Computed values

- HfHo2S5 (Pnma, #62): DFT (r2SCAN) root mean square displacement (RMSD) of Ho along the crystallographic a axis at 298 K 0.083 Å, rms displacement of Ho along the b axis at 298 K 0.076 Å, rms displacement of Ho along c at 298 K 0.079 Å, root mean square displacement (RMSD) of Hf along the crystallographic a axis at 298 K 0.074 Å, rms displacement of Hf along the b axis at 298 K 0.069 Å, rms displacement of Hf along c at 298 K 0.070 Å
- GaCaF5 (C2/c, #15): DFT (r2SCAN) root mean square displacement (RMSD) of F along the crystallographic a axis at 298 K 0.142 Å, rms displacement of F along the b axis at 298 K 0.134 Å, rms displacement of F along c at 298 K 0.141 Å
- PdPr2BaO5 (P4/mbm, #127): DFT (r2SCAN) rms displacement of O along c at 298 K 0.091 Å, r.m.s. amplitude of thermal vibration of O transverse to the c-axis at T = 298 K 0.096 Å
- Cr3Ca2O8 (P-1, #2): r²SCAN+U root mean square displacement (RMSD) of Ca along the crystallographic a axis at 298 K 0.081 Å, rms displacement of Ca along the b axis at 298 K 0.079 Å, rms displacement of Ca along c at 298 K 0.078 Å, root mean square displacement (RMSD) of Cr along the crystallographic a axis at 298 K 0.061 Å, rms displacement of Cr along the b axis at 298 K 0.066 Å, rms displacement of Cr along c at 298 K 0.068 Å
- CsMgBr3 (P63/mmc): r²SCAN+rVV10 rms displacement of Cs along c at 298 K 0.210 Å, r.m.s. amplitude of thermal vibration of Cs transverse to the c-axis at T = 298 K 0.163 Å, rms displacement of Mg along c at 298 K 0.133 Å, r.m.s. amplitude of thermal vibration of Mg transverse to the c-axis at T = 298 K 0.144 Å, rms displacement of Br along c at 298 K 0.154 Å, r.m.s. amplitude of thermal vibration of Br transverse to the c-axis at T = 298 K 0.145 Å
- TiGeO4 (Cmmm): DFT (r2SCAN) root mean square displacement (RMSD) of O along the crystallographic a axis at 298 K 0.067 Å, rms displacement of O along the b axis at 298 K 0.069 Å, rms displacement of O along c at 298 K 0.060 Å
- CoSrLiF6 (P2_1/c, #14): r²SCAN+U root mean square displacement (RMSD) of Li along the crystallographic a axis at 298 K 0.123 Å, rms displacement of Li along the b axis at 298 K 0.129 Å, rms displacement of Li along c at 298 K 0.151 Å, root mean square displacement (RMSD) of Sr along the crystallographic a axis at 298 K 0.095 Å, rms displacement of Sr along the b axis at 298 K 0.099 Å, rms displacement of Sr along c at 298 K 0.091 Å
- CoNb4P (P4/mcc, #124): DFT (r2SCAN) rms displacement of Nb along c at 298 K 0.065 Å, r.m.s. amplitude of thermal vibration of Nb transverse to the c-axis at T = 298 K 0.061 Å, rms displacement of Co along c at 298 K 0.055 Å, r.m.s. amplitude of thermal vibration of Co transverse to the c-axis at T = 298 K 0.064 Å, rms displacement of P along c at 298 K 0.067 Å, r.m.s. amplitude of thermal vibration of P transverse to the c-axis at T = 298 K 0.064 Å
- Tm2CuB4O10 (P21/c): DFT (r2SCAN) root mean square displacement (RMSD) of Tm along the crystallographic a axis at 298 K 0.062 Å, rms displacement of Tm along the b axis at 298 K 0.057 Å, rms displacement of Tm along c at 298 K 0.054 Å, root mean square displacement (RMSD) of Cu along the crystallographic a axis at 298 K 0.058 Å, rms displacement of Cu along the b axis at 298 K 0.082 Å, rms displacement of Cu along c at 298 K 0.057 Å
- InHf2P3O12 (R-3c, #167): DFT (r2SCAN) rms displacement of O along c at 298 K 0.113 Å, r.m.s. amplitude of thermal vibration of O transverse to the c-axis at T = 298 K 0.119 Å
- olivine-type Mg2SiS4 (Pnma, #62): DFT (r2SCAN) root mean square displacement (RMSD) of Mg along the crystallographic a axis at 298 K 0.106 Å, rms displacement of Mg along the b axis at 298 K 0.107 Å, rms displacement of Mg along c at 298 K 0.103 Å, root mean square displacement (RMSD) of Si along the crystallographic a axis at 298 K 0.086 Å, rms displacement of Si along the b axis at 298 K 0.087 Å, rms displacement of Si along c at 298 K 0.074 Å
- BeNa6S4 (P6_3mc, #186): DFT (r2SCAN) rms displacement of Na along c at 298 K 0.139 Å, r.m.s. amplitude of thermal vibration of Na transverse to the c-axis at T = 298 K 0.131 Å, rms displacement of Be along c at 298 K 0.112 Å, r.m.s. amplitude of thermal vibration of Be transverse to the c-axis at T = 298 K 0.106 Å, rms displacement of S along c at 298 K 0.109 Å, r.m.s. amplitude of thermal vibration of S transverse to the c-axis at T = 298 K 0.104 Å